DFT results

1. single Ru adatom on Cu(100) with Au in a quarter of its top layer: transition-state theory on PBEsol with r2SCAN+rVV10's prefactor (remark: not checked against measurements; the adatom is metastable, as it's lower once it enters or rearranges the surface; the added element's arrangement is assumed) rate per path of hopping in the easiest direction (25 °C) 0.37 s⁻¹, rate per path of hopping in the easiest direction (100 °C) 160 s⁻¹, rate per path of hopping in the easiest direction (250 °C) 160000 s⁻¹, rate per path of hopping in the easiest direction (400 °C) 7.2e+06 s⁻¹